Simulation summary

Formula	Space group	System	Functional	Calculated band gap Eg [eV]
V2CrCN2	Fmmm	-0.5% (001) biaxial strain	hybrid DFT (HSE06)	0.0